{"formula": "CuAgSn8", "sg": "C222", "xc": "MACE-MPA-0 (machine-learned potential)", "volume [Å³ per atom]": 25.5}
{"formula": "Zr6NO", "sg": "P-31c", "case": "B substituting for O, 1 in 4", "xc": "r²SCAN+D3(BJ)-ATM", "density of states within about 0.4 eV of the Fermi level [states/eV per atom]": 0.696}
{"formula": "rhombohedral Sc2PBi", "sg": "R3m, #160", "case": "neutral point defect Bi_{i}, vs. pure elements, 28 atoms/cell", "xc": "N12", "remark": "doubtful: it includes the strain energy of another functional's geometry", "formation energy [eV]": -0.06}
{"formula": "monoclinic BiCoNb3", "sg": "P2_1/m, #11", "xc": "HSE06", "density of states within about 0.4 eV of the Fermi level [states/eV per atom]": 0.469}
{"formula": "SnGe", "sg": "P-4m2", "case": "neutral Cu interstitial, 32-atom cell", "xc": "EV93", "density of states within about 0.4 eV of the Fermi level [states/eV per atom]": 0.128}
{"formula": "Sc4CuAu3Ga4", "sg": "Pm", "xc": "TM", "density of states within about 0.4 eV of the Fermi level [states/eV per atom]": 0.539}
{"formula": "monoclinic scandium orthotantalate", "sg": "P2_1, #4", "xc": "PBEsol", "remark": "doubtful", "hole mass (harmonic mean over directions) [m_e]": 3.421}
{"formula": "rhombohedral AISe", "sg": "R3m, #160", "case": "(11-20) facet, 4.3 Å thick layer", "xc": "r²SCAN", "electron affinity [eV]": 3.89}
{"formula": "rhombohedral barium metatitanate", "case": "point defect Cr_{Ti}, 7.14% Cr-doped", "xc": "PBEsol", "net spin moment of the cell [μB]": 2, "largest spin moment on one atom [μB]": 1.581}
{"formula": "SrCa2Mg2Ga2", "sg": "R-3m", "xc": "r²SCAN", "formation energy [eV per atom]": -0.31}
{"formula": "trigonal Zn3AuRhIrZr3", "sg": "P3, #143", "case": "point defect Cd_{Zn}, on 1 of 9 sublattice sites", "xc": "LDA", "remark": "doubtful: it includes the strain energy of another functional's geometry", "substitution energy [eV]": 0.43}
{"formula": "A15 V3Sb", "case": "point defect As_{Sb}, on 1 of 8 sublattice sites", "xc": "vdW-DF-cx", "density of states within about 0.4 eV of the Fermi level [states/eV per atom]": 0.852}
{"formula": "tetragonal Be4NaAs3", "sg": "P4/mmm, #123", "case": "point defect Li_{Na}, on 1 of 8 sublattice sites", "xc": "LDA", "remark": "doubtful: it includes the strain energy of another functional's geometry", "substitution energy [eV]": 0.33}
{"formula": "MoCo3", "sg": "I4/mmm", "xc": "r²SCAN", "density of states within about 0.4 eV of the Fermi level [states/eV per atom]": 0.825, "spin polarisation near the Fermi level [%]": -25.90, "largest spin moment on one atom [μB]": 1.510}
{"formula": "trigonal Al2Ga4Ag2Mg3", "sg": "P-3m1, #164", "case": "(0001) facet, 12.2 Å thick layer", "xc": "BEEF-vdW", "remark": "doubtful", "work function [eV]": 4.25}
{"formula": "rhombohedral InKH", "sg": "R-3m, #166", "case": "point defect Sr_{K}, on 1 of 8 sublattice sites", "xc": "GAM", "remark": "doubtful", "substitution energy [eV]": 0.32}
{"formula": "MgAgF4", "sg": "P21/c", "case": "(001) surface, 10.8 Å film", "xc": "HSE06", "density of states within about 0.2 eV of the Fermi level [states/eV per atom]": 0.370}
{"formula": "GaZnCuIr", "case": "(100) thin film, ≈10 Å thick, Cu → Au substitution at the outermost Cu sites", "xc": "PBEsol", "mean distance to the nearest neighbour [Å]": 2.568, "height between the outermost atoms [Å]": 8.513, "distance from a replaced site to the nearest atom of the rest of the film [Å]": 2.575}
{"formula": "orthorhombic Cd3S2Te", "sg": "Fdd2, #43", "case": "(010) facet, 12.8 Å thick layer", "xc": "LDA", "calculated smallest direct gap [eV]": 1.130}
{"formula": "orthorhombic Al4PtIr3", "sg": "Pmmm, #47", "xc": "r²SCAN+SOC", "density of states within about 0.4 eV of the Fermi level [states/eV per atom]": 0.237}
{"formula": "orthorhombic MoZrO4", "sg": "Cmmm, #65", "case": "(100) facet, 13.4 Å thick layer", "xc": "r²SCAN", "surface energy [J/m²]": 1.12}
{"formula": "monoclinic MnLi2I5", "sg": "Cm, #8", "case": "neutral point defect V_{I} (site 1 of 4), periodic cell with 32 atoms", "xc": "HSE06", "calculated widest gap near the Fermi level [eV]": 2.079, "net spin moment of the cell [μB]": 17, "largest spin moment on one atom [μB]": 4.496}
{"formula": "SrSb2", "sg": "P21/m", "case": "(110) surface, 6.4 Å film", "xc": "r²SCAN+SOC", "remark": "doubtful: it includes the strain energy of another functional's geometry", "surface energy [J/m²]": 0.47}
{"formula": "trigonal Ta3Zr2HfN6", "sg": "P3m1, #156", "case": "point defect Na_{Ta} (site 1 of 3), on 1 of 12 sublattice sites", "xc": "PBEsol", "density of states within about 0.4 eV of the Fermi level [states/eV per atom]": 0.274}
{"formula": "Ir4Co5", "case": "(110) film, about 11 Å thick ({100} on the underlying cubic axes), with Ni for the outermost Co", "xc": "r²SCAN", "net magnetic moment [μB per atom]": 0.83}
{"formula": "hexagonal SnRh2Mg4Ge", "sg": "P-6m2, #187", "xc": "r²SCAN", "volume [Å³ per atom]": 18.3}
{"formula": "orthorhombic Cr7V", "sg": "Cmmm, #65", "xc": "HSEsol", "calculated band gap [eV]": 0.00}
{"formula": "TiVInC", "sg": "P63mc", "case": "neutral In vacancy, 32-atom cell, from the pure elements", "xc": "PBEsol", "formation energy [eV]": 2.32}
{"formula": "hexagonal disodium peroxide", "sg": "P6_3/mmc, #194", "case": "(11-20) facet, 7.4 Å thick layer", "xc": "HSE06", "electron affinity [eV]": 0.90}
{"formula": "Ga3Al3N4As2", "sg": "P3m1", "xc": "HSE06", "density of states within about 0.4 eV of the Fermi level [states/eV per atom]": 0.070}
{"formula": "Ni2AgCuIn2", "sg": "P3m1", "xc": "BLYP", "density of states within about 0.2 eV of the Fermi level [states/eV per atom]": 0.475}
{"formula": "Sc3BiTe2", "sg": "Immm", "xc": "PBEsol", "volume [Å³ per atom]": 25.0}